Computed values

- rhombohedral As4Fe4Zr5 in R3m, no. 160: DFT-r2SCAN ρ 7.20 g cm⁻³, energy above the convex hull of competing phases 419 meV per atom, cohesive energy 4.96 eV per atom, DOS(EF) 0.56 per eV per atom
- monoclinic Lu12O28Ta3Tc in C2, no. 5: DFT-r2SCAN ρ 9.48 g cm⁻³, energy above the convex hull of competing phases 13 meV per atom, cohesive energy 7.21 eV per atom
- monoclinic Bi3LaS6 in P2_1/m, no. 11: r²SCAN+rVV10 ρ 6.13 g cm⁻³, energy above the convex hull of competing phases 3 meV per atom, cohesive energy 4.01 eV per atom
- tetragonal Co3Pt4 in I4/mmm, no. 139: DFT-r2SCAN ρ 16.78 g cm⁻³, energy above the convex hull of competing phases 40 meV per atom, cohesive energy 5.38 eV per atom, DOS(EF) 0.77 per eV per atom